Calculated properties

* TiGeO4 (space group P-42_1m): DD-r2SCANH with spin-orbit coupling calculated bandgap 3.69 eV
* calcium magnesium disilicate diopside: DD-RSH-CAM calculated bandgap 9.24 eV
* AgZn6InTe8 (space group P-42m): G0W0 with spin-orbit coupling calculated bandgap 1.61 eV
* CuZnS2 (space group I-42d): HSE calculated bandgap 0.00 eV
* BiGeTe3 (space group P-31m): HSE calculated bandgap 0.75 eV
* SrSn3Se4 (space group R-3m): r2SCAN+rVV10 calculated bandgap 0.28 eV
* TiTcN2 (space group Pmmn): r²SCAN calculated bandgap 0.00 eV
* KAg7Ga8Te8S8 (space group P1): HSEsol calculated bandgap 1.65 eV
* Hg2OS (space group I-42d): r²SCAN calculated bandgap 0.00 eV
* Ni3O2(BO3) (space group Pbam): r²SCAN calculated bandgap 0.00 eV
* ordered W0.8125Mo0.1875 (space group Amm2): r²SCAN calculated bandgap 0.00 eV
* cubic indium monoarsenide (space group F-43m): HSE calculated bandgap 0.43 eV; vs expt.: band gap 0.36 eV (zinc blende)